DFT results

Calculations on FrLuSe2 (R-3m, no. 166) ((10-10)-plane biaxial strain: +0.8%) with DFT-r2SCAN yield a strain along the (10-10) plane normal of -0.502 %.
Calculations on GeSb2Se2Te2 (R-3m) (+2% biaxial strain in the (10-10) plane) with DFT-r2SCAN yield a strain along the (10-10) plane normal of -1.593 %.
Calculations on rhombohedral Al4C3 (R-3m) (-2% biaxial strain in the (10-10) plane) with DFT-r2SCAN yield a strain along the (10-10) plane normal of 1.057 %.
With DFT-PBEsol, we obtain for In3Al2AsSb4 (R3m, no. 160) ((10-10)-plane biaxial strain: +2%) a strain along the (10-10) plane normal of -1.530 %.
Calculations on Zn5S3SeTe (R3m, no. 160) ((10-10)-plane biaxial strain: -1.5%) with DFT-r2SCAN yield a strain along the (10-10) plane normal of 1.201 %.
Calculations on Pd2CuSn4 (R-3m, no. 166) ((10-10)-plane biaxial strain: +0.8%) with DFT-r2SCAN yield a strain along the (10-10) plane normal of -0.966 %.
Calculations on Mg2Pb3S3Se2 (R-3m) (-2% biaxial strain in the (10-10) plane) with DFT-HSE06 yield a strain along the (10-10) plane normal of 1.938 %.
Calculations on delafossite PdCoO2 ((10-10)-plane biaxial strain: +0.8%) with DFT-r2SCAN yield a strain along the (10-10) plane normal of -0.660 %.
Calculations on delafossite CuAlO2 (R-3m, no. 166) ((10-10)-plane biaxial strain: +1%) with DFT-r2SCAN yield a strain along the (10-10) plane normal of -0.525 %.
With DFT-r2SCAN, we obtain for Al2CO (R-3m, no. 166) ((10-10)-plane biaxial strain: +1.5%) a strain along the (10-10) plane normal of -0.714 %.
Calculations on BaMgS2O8 (R-3) (-1.2% biaxial strain in the (10-10) plane) with DFT-r2SCAN yield a strain along the (10-10) plane normal of 0.773 %.
Calculations on BeHg2ZnTe4 (R3m, no. 160) ((10-10)-plane biaxial strain: +1.2%) with DFT-r2SCAN yield a strain along the (10-10) plane normal of -1.083 %.